{"formula": "hexagonal Zr₅AlC₂", "sg": "No. 187", "xc": "DFT (LDA)", "electronic density of states near the Fermi level (within about 0.4 eV) [states/eV per atom]": 0.605}
{"formula": "Ca2AuGa", "sg": "Amm2", "case": "(010) surface, 6.1 Å film", "xc": "DFT-PBEsol", "WF [eV]": 3.20}